Calculated properties

We ran HSE06 on r2SCAN+rVV10 geometries on a free-standing (001)-oriented anatase TiO₂ film (I41/amd, 2 cation layers thick) (clean surface) (remark: not checked against measurements; these methods wrongly put other TiO2 phases below rutile) and found that its energy relative to the bulk rutile (P42/mnm) phase is 844.0 meV per cation and its energy of the crystal that it was cut from relative to the bulk rutile (P42/mnm) phase is -91.7 meV per cation.